Simulation summary

## SiH2OC(CH3)(CHC(CH3)(O)) adsorbed on Sc/Si-terminated ScSi(010) (axes c < a < b)
rev-vdW-DF2 results
remark: the program warned about an electronic state
minimum bond length from adsorbed-species carbon to surface scandium: 2.44 angstrom
minimum bond length from adsorbed-species oxygen to surface scandium: 2.04 angstrom
minimum bond length from adsorbed-species silicon to surface scandium: 2.75 angstrom
minimum bond length from adsorbed-species hydrogen to surface scandium: 2.16 angstrom
longest intra-adsorbate C-C bond length: 1.52 angstrom
maximum C-O bond length within the adsorbate: 1.44 angstrom